Simulation summary

compound; space group; system; theory; remark; hole effective mass mh* harmonically averaged over directions [m₀]
GaS; R-3m; at 2 GPa; rSCAN; -; 0.405
BiLiSi₂O₆; R3, No. 146; -; SOGGA; -; 1.158
C₂N₂O₆S₂; C2/c, No. 15; -; LDA; doubtful; 6.062
C₄H₈N₃O₄As; P1, No. 1; at 2 GPa; rVV10; doubtful; 4.021